Computed values

Calculations on CaMg$_{5}$W$_{2}$O$_{12}$ (P$\bar{1}$, No. 2) with GGA-PBEsol yield an energy relative to the composition-weighted average of Ca$_{3}$WO$_{6}$ and Mg$_{3}$WO$_{6}$ in their P21/c forms of 36.52 meV per atom. With SCAN, we obtain for double perovskite Ca$_{2}$MgWO$_{6}$ (remark: doubtful: it includes the strain energy of another functional's geometry) an energy relative to the composition-weighted average of Ca$_{3}$WO$_{6}$ and Mg$_{3}$WO$_{6}$ in their P21/c forms of -69.42 meV per atom.